Simulation summary

Sc6In4GaSn in I4/mmm / PET-MAD-S 1.6 (machine-learned potential) / formation energy: -0.57 eV per atom
ZnCd2MgTe4 in Cm, No. 8 / DFT-HSE06 / density: 5.139 g/cm³ / mean distance to the nearest neighbour: 2.743 Å / lattice constant a: 16.87 Å / lattice constant b: 4.538 Å / lattice constant c: 7.874 Å / β of the conventional cell: 117.8 °
Hf2S3Se in Pm, No. 6, -1.5% (100) biaxial strain / PET-MAD-S 1.6+D3(BJ) (machine-learned potential) / energy relative to the unstrained cell: 5.098 meV/atom / mean in-plane stress, positive in tension: -2.397 GPa
CGe3Si in Imm2, No. 44 / DFT-HSE06 / calculated band gap: 0.00 eV